Simulation summary

[r²SCAN+SOC] TaPt (Pmma): electronic density of states near the Fermi level (within about 0.2 eV) = 0.747 states/eV per atom, average band velocity magnitude at EF = 3.915 10⁵ m/s
[DFT (r2SCAN)] W₂SiGe (Pmmm): electronic density of states near the Fermi level (within about 0.2 eV) = 0.621 states/eV per atom, average band velocity magnitude at EF = 6.843 10⁵ m/s, unscreened plasma energy averaged over polarisation directions = 8.257 eV, direction-averaged ρλ = 5.970 10⁻¹⁶ Ω m²
[hybrid DFT (HSE06)] HoCo₃B₂ (P6/mmm) (remark: doubtful: the cells may be in different spin or electronic states, so their differences needn't come from the stated change): electronic density of states near the Fermi level (within about 0.2 eV) = 0.690 states/eV per atom, spin polarisation in the vicinity of the Fermi level = -73.42 %, max. atomic spin moment ms = 3.714 μB [lab value: HoCo3B2 (phase not stated): ordered moment = 5.08 μB (for Ho, 4.5 K, neutron diffraction)]
[DFT (r2SCAN)] TaNbCo₆ (Fm3̄m), (110) plane strained biaxially by +3%, remaining dimensions unchanged: electronic density of states near the Fermi level (within about 0.2 eV) = 0.785 states/eV per atom, strain energy per atom = 38.79 meV per atom, mean biaxial stress (tension positive) = 16.42 GPa